DFT results

HSE12 predicts that a (0001) slab of CrCo₃ (thickness ~8 Å, Ir replacing the outermost Co atoms) has a computed electronic band gap of 0.00 eV.
HSE06 predicts that the (11-20) surface of ScZnIn [P63mc] (4.5 Å film) has a computed electronic band gap of 0.00 eV.
optPBE-vdW predicts that rhombohedral Ba₂IrCu [R3m] has a computed electronic band gap of 0.00 eV.
HSE06 predicts that MgPb7Se7S [Cm] has a computed electronic band gap of 1.05 eV.
LDA predicts that a (110) slab of MnPt₂Al (thickness ~12 Å, In replacing the outermost Al atoms) has a computed electronic band gap of 0.00 eV.
HSE12 gives the (112̄0) surface of rhombohedral Ti₂Ru₄PtAl₃ [R3m] (8.5 Å thin film) a computed electronic band gap of 0.00 eV.
HSE06 gives the (001) surface of Y4RhNi [C2/c] (10.1 Å film) a computed electronic band gap of 0.00 eV.
HISS gives a two-dimensional (2D) nanosheet of orthorhombic GaSF [Pnnm] (N = 3 layers) a computed electronic band gap of 5.44 eV.
HSE12s gives the (0001) surface of La2Pd6B [P-3m1] (10.6 Å film) a computed electronic band gap of 0.00 eV.
HSE06 gives orthorhombic In₂GaPBi₂ [F222] a computed electronic band gap of 0.00 eV.
TASK predicts that the (100) surface of tetragonal Rh₃Pd [I4/mmm] (3.8 Å thin film) has a computed electronic band gap of 0.00 eV.
HSE06 gives the (010) surface of In4PAs3 [Cm] (4.3 Å film) a computed electronic band gap of 2.28 eV.
vdW-DF2 predicts that the (010) surface of monoclinic SnGe₅ [P2₁/m] (8.2 Å film with H-terminated surfaces) has a computed electronic band gap of 0.67 eV.
AM05 gives Ta2Ru [P4/mmm] a computed electronic band gap of 0.00 eV.
HSE06 predicts that Pt3Si [Pnma] has a computed electronic band gap of 0.00 eV.
WC predicts that orthorhombic TiPdAu₂ [Pmmn] has a computed electronic band gap of 0.00 eV.
HISS gives rhombohedral Cs₃RbSc₄S₈ [R3m] a computed electronic band gap of 3.24 eV.
HSE06 predicts that monoclinic SrOsO₃ [C2/m] (remark: doubtful) has a computed electronic band gap of 0.35 eV.
HSE06 predicts that the (112̄0) surface of rhombohedral Ge₂HfTiO₆ [R3m] (5.6 Å thin film) has a computed electronic band gap of 3.91 eV.
PBEsol gives orthorhombic Mg₄SeTe₃ [Amm2] a computed electronic band gap of 1.84 eV.
PBEsol gives a (010) slab of Ba₃In₂Bi₄ (roughly 7 angstroms thick, using the ordered phase's crystallographic axes, outermost indium atoms replaced by thallium) a computed electronic band gap of 0.00 eV.
HSE06 gives the (010) surface of YWO4 [C2/c] (5.5 Å film) (remark: doubtful: the cell's symmetry or starting geometry may have kept it from a lower structure) a computed electronic band gap of 0.00 eV.
HSE06 predicts that monoclinic CoNiInSb [P2₁] has a computed electronic band gap of 0.00 eV.
r²SCAN gives the (100) surface of monoclinic KTlS [P2₁/m] (16.7 Å thin film) a computed electronic band gap of 1.87 eV.
HSE06 predicts that the (100) surface of tetragonal YFePdSi₂ [I4̄m2] (11.8 Å thin film) has a computed electronic band gap of 0.00 eV.
HSE06 gives the (112̄0) surface of rhombohedral In₃Ga₂P₂Sb₃ [R3m] (4.3 Å thin film) a computed electronic band gap of 1.94 eV.
HSE06 predicts that monoclinic CoIrPt₄Al₈ [C2/m] has a computed electronic band gap of 0.00 eV.
HSE06 gives the (101) surface of tetragonal LaYAu₄ [P4/mmm] (10.4 Å thin film) a computed electronic band gap of 0.00 eV.
LDA (VWN) gives orthorhombic La₆HfSc₂ [Immm] a computed electronic band gap of 0.00 eV.
r²SCAN gives the (100) surface of monoclinic Ta₃V₂C₅ [C2/m] (4.4 Å thin film) a computed electronic band gap of 0.00 eV.
HSE12 predicts that orthorhombic CoPSe [Pbca] has a computed electronic band gap of 1.82 eV.
r²SCAN gives the (110) surface of tetragonal Au₅Zn₄Al [P4/mmm] (8.9 Å thin film) a computed electronic band gap of 0.00 eV.